{"compound": "Sb3O4Cl", "space_group": "P2/c", "method": "r²SCAN+rVV10", "D_calc [g/cc]": 5.42, "formation energy ΔEcp relative to the most competing phases [meV atom⁻¹]": -5, "crystal binding energy relative to isolated atoms [eV per atom]": 4.06}
{"compound": "Ba3Ce2O7", "space_group": "Cmc21", "method": "r²SCAN", "D_calc [g/cc]": 6.10, "formation energy ΔEcp relative to the most competing phases [meV atom⁻¹]": 3, "crystal binding energy relative to isolated atoms [eV per atom]": 6.15}
{"compound": "potassium platinum phosphide K₂PtP₂", "space_group": "No. 63", "method": "r²SCAN+rVV10", "D_calc [g/cc]": 4.17, "crystal binding energy relative to isolated atoms [eV per atom]": 3.40, "density of states at the Fermi level [per eV per atom]": 0.384}
{"compound": "trigonal potassium fluorogermanate", "method": "r²SCAN", "D_calc [g/cc]": 3.50, "formation energy ΔEcp relative to the most competing phases [meV atom⁻¹]": -67, "crystal binding energy relative to isolated atoms [eV per atom]": 4.21, "experimental value": "density 3.32 g/cm³"}
{"compound": "lithium nickel molybdenum oxide Li₇NiMo₂O₁₀", "space_group": "No. 1", "method": "r²SCAN+U", "D_calc [g/cc]": 4.26, "formation energy ΔEcp relative to the most competing phases [meV atom⁻¹]": 42}
{"compound": "scandium rhodium hydride ScRhH₄", "space_group": "No. 123", "method": "r²SCAN", "D_calc [g/cc]": 5.43, "formation energy ΔEcp relative to the most competing phases [meV atom⁻¹]": 139, "density of states at the Fermi level [per eV per atom]": 0.15}
{"compound": "sodium calcium copper antimonide NaCaCu₂Sb₄", "space_group": "No. 99", "method": "PBEsol", "D_calc [g/cc]": 6.10, "density of states at the Fermi level [per eV per atom]": 0.55}
{"compound": "CsVF6", "space_group": "R-3", "method": "r²SCAN", "D_calc [g/cc]": 3.64, "formation energy ΔEcp relative to the most competing phases [meV atom⁻¹]": -150, "crystal binding energy relative to isolated atoms [eV per atom]": 4.44}
{"compound": "cesium telluride Cs₂Te₂", "space_group": "No. 65", "method": "r²SCAN+rVV10", "D_calc [g/cc]": 4.89, "formation energy ΔEcp relative to the most competing phases [meV atom⁻¹]": 26, "crystal binding energy relative to isolated atoms [eV per atom]": 2.72}
{"compound": "LiTcO4", "space_group": "Fd-3m", "method": "r²SCAN", "D_calc [g/cc]": 3.49, "formation energy ΔEcp relative to the most competing phases [meV atom⁻¹]": 51, "crystal binding energy relative to isolated atoms [eV per atom]": 4.94}
{"compound": "intermetallic Ta₃Mo₃BeSn₂", "space_group": "No. 189", "method": "r²SCAN", "D_calc [g/cc]": 11.74, "crystal binding energy relative to isolated atoms [eV per atom]": 5.68, "density of states at the Fermi level [per eV per atom]": 0.53}
{"compound": "CaMgZr2N4", "space_group": "R3m", "method": "r²SCAN", "D_calc [g/cc]": 4.82, "formation energy ΔEcp relative to the most competing phases [meV atom⁻¹]": 78, "crystal binding energy relative to isolated atoms [eV per atom]": 5.90}